First-principles data

[PET-OMat-S (machine-learned potential)] HfNiAl(10-10) (space group P-62m, hexagonal), thickness t = 17.7 Å: surface formation energy = 2.09 J/m^2